DFT results

DFT-HSE06 predicts that stannite-type Cu$_2$CdSnTe$_4$ has a calculated smallest direct band-gap energy E$_g$,dir of 0.74 eV and a crystallographic density D$_x$ of 5.92 g/cm^3. As measured, it has a density of 6.127 g/cm³ (stannite, 300 K, X-ray).
DFT-HSE06 gives RbSr$_2$BiO$_5$ (#62) a calculated smallest direct band-gap energy E$_g$,dir of 2.69 eV and a calculated band-gap energy (incl. SOC) of 2.71 eV.
DFT-HSE06 predicts that ordered Mg$_{0.5}$Zn$_{0.5}$TiO$_3$ (#146) has a calculated smallest direct band-gap energy E$_g$,dir of 5.04 eV.
DFT-HSE06 gives Hg$_2$CdSe$_3$ (#9) a calculated smallest direct band-gap energy E$_g$,dir of 0.38 eV.
DFT-HSE06 predicts that BaAg$_2$F$_4$ (#62) has a calculated smallest direct band-gap energy E$_g$,dir of 3.19 eV and a calculated band-gap energy (incl. SOC) of 3.14 eV.
DFT-r2SCAN gives Na$_4$Ti$_5$O$_{12}$ (#8) a calculated smallest direct band-gap energy E$_g$,dir of 2.49 eV.
r²SCAN+U predicts that bixbyite yttrium oxide has a calculated smallest direct band-gap energy E$_g$,dir of 4.70 eV. As measured, it has a band gap of 5.6 eV (approximate).
DFT-HSE06 predicts that CuMgInTe3 (C2221) has a calculated smallest direct band-gap energy E$_g$,dir of 1.51 eV and a calculated band-gap energy (incl. SOC) of 1.27 eV.
DFT-HSE06 predicts that BaAlBO4 (Cm) has a calculated smallest direct band-gap energy E$_g$,dir of 6.10 eV.
HSEsol predicts that Cs$_2$AgScBr$_6$ (#225) has a calculated smallest direct band-gap energy E$_g$,dir of 4.31 eV, a crystallographic density D$_x$ of 4.61 g/cm^3 and a formation energy ΔE$_{cp}$ relative to the most competing phases of 4 meV/atom.
HSE06+D3 predicts that BaTe2O6 (Cmcm) has a calculated smallest direct band-gap energy E$_g$,dir of 4.19 eV, a calculated band-gap energy (incl. SOC) of 3.51 eV, a crystallographic density D$_x$ of 6.34 g/cm^3 and a formation energy ΔE$_{cp}$ relative to the most competing phases of -15 meV/atom.
DFT-HSE06 predicts that YFe(BO$_3$)$_2$ (#148) has a calculated smallest direct band-gap energy E$_g$,dir of 3.96 eV, a crystallographic density D$_x$ of 4.21 g/cm^3 and a formation energy ΔE$_{cp}$ relative to the most competing phases of 19 meV/atom.
DFT-HSE06 gives La$_2$HgO$_2$S$_2$ (#137) a calculated smallest direct band-gap energy E$_g$,dir of 2.65 eV and a calculated band-gap energy (incl. SOC) of 2.62 eV.
DFT-HSE06 gives Ca$_3$GaN$_3$ (#14) a calculated smallest direct band-gap energy E$_g$,dir of 3.38 eV.
DFT-HSE06 gives chalcopyrite copper aluminum diselenide a calculated smallest direct band-gap energy E$_g$,dir of 2.28 eV, a crystallographic density D$_x$ of 4.70 g/cm^3 and a formation energy ΔE$_{cp}$ relative to the most competing phases of -77 meV/atom. Experiment gives it a band gap of 2.67 eV (direct) and a density of 4.7 g/cm³ (chalcopyrite).
r²SCANh gives MgCdTe2 (P-4m2) a calculated smallest direct band-gap energy E$_g$,dir of 2.50 eV, a crystallographic density D$_x$ of 4.72 g/cm^3 and a formation energy ΔE$_{cp}$ relative to the most competing phases of 2 meV/atom.
DFT-HSE06 gives NaNbO2 (P63/mmc) a calculated smallest direct band-gap energy E$_g$,dir of 2.41 eV and a calculated band-gap energy (incl. SOC) of 2.27 eV.
DFT-HSE06 predicts that zinc cyanamide (#166) has a calculated smallest direct band-gap energy E$_g$,dir of 4.81 eV.
DFT-HSE06 predicts that GdAg$_3$Se$_3$ (#148) has a calculated smallest direct band-gap energy E$_g$,dir of 1.62 eV and a calculated band-gap energy (incl. SOC) of 1.52 eV.
DFT-r2SCAN gives cesium lead iodide dibromide (#62) a calculated smallest direct band-gap energy E$_g$,dir of 3.12 eV.
DFT-HSE06 gives La$_2$NHCl$_2$ (#72) a calculated smallest direct band-gap energy E$_g$,dir of 4.13 eV, a calculated band-gap energy (incl. SOC) of 4.12 eV, a crystallographic density D$_x$ of 5.04 g/cm^3 and a formation energy ΔE$_{cp}$ relative to the most competing phases of -58 meV/atom.
DFT-HSE06 predicts that K2TeBr2Cl4 (P21/c) has a calculated smallest direct band-gap energy E$_g$,dir of 3.33 eV.
DFT-r2SCAN predicts that anti-bixbyite beryllium phosphide (without spin polarization) has a calculated smallest direct band-gap energy E$_g$,dir of 1.22 eV.
DFT-HSE06 predicts that CaAg$_2$SiSe$_4$ (#23) has a calculated smallest direct band-gap energy E$_g$,dir of 1.63 eV, a calculated band-gap energy (incl. SOC) of 1.01 eV, a crystallographic density D$_x$ of 4.99 g/cm^3 and a formation energy ΔE$_{cp}$ relative to the most competing phases of 39 meV/atom.